{"formula": "I41/amd Sn(110) on Fm-3m BaF2(111), fit 3", "xc": "r2SCAN+rVV10", "remark": "this method failed a lab check: work of separation", "W_sep [J/m2]": 0.265}
{"formula": "Rb₂HgO₂(001) (I4/mmm)/CsPbBr₃(100) (Pm-3m) stack", "xc": "r2SCAN+rVV10", "W_sep [J/m2]": 0.415, "minimum atom–atom distance between film and substrate [Å]": 2.61, "interface dipole barrier [eV]": -2.90}
{"formula": "SrS(100) (Fm-3m)/AlGaN₂(010) (Pmc2₁) [wurtzite (10-10)] stack", "xc": "r2SCAN+rVV10", "W_sep [J/m2]": 0.766, "minimum atom–atom distance between film and substrate [Å]": 2.44, "interface dipole barrier [eV]": -1.40}
{"formula": "AgCl(100) (Fm-3m)/Sr₂TiO₄(001) (I4/mmm) stack", "xc": "r2SCAN+rVV10", "W_sep [J/m2]": 1.10, "minimum atom–atom distance between film and substrate [Å]": 2.36, "interface dipole barrier [eV]": 2.34}